Calculated properties

compound & symmetry & system & functional & remark & surface energy [J/m²] & measured \\
\hline
Ni & Fm-3m & (110) surface, 8.7 Å film & DFT-PBE & - & 2.29 & Ni (Fm-3m): mean surface energy = 1.94 J/m² (at melting point, in vacuum, zero creep) \\
WGe(001) surface & P2$_1$3 & 7.5 Å thick layer & PET-OMat-S (machine-learned potential) & - & 1.66 & - \\
Hg2MgSTe2 & Imm2 & (100) surface, 6.7 Å film & PET-MAD-S 1.6+D3(BJ) (machine-learned potential) & - & 0.43 & - \\
B31 NiSi(100) surface & - & 10.4 Å thick layer & DFT-PBE & - & 2.09 & - \\
rutile TiO$_2$(001) surface & - & 14.6 Å thick layer & Buckingham (force field) & - & 2.41 & TiO2 (rutile, P42/mnm): mean surface energy = 2.2 J/m² (anhydrous surface) \\
Sn$_2$CGe(10$\bar{1}$0) surface & P6$_3$mc & 16.9 Å thick layer & DFT-r2SCAN & doubtful: it includes the strain energy of another functional's geometry & 0.50 & - \\
ordered CaSn$_{0.5}$Ge$_{0.5}$(010) surface & Amm2 & 9.3 Å thick layer & DFT-PBEsol & - & 0.95 & - \\
LiIn & Pm-3m & (110) surface, 4.7 Å film & DFT (LDA) & doubtful: it includes the strain energy of another functional's geometry & 0.58 & - \\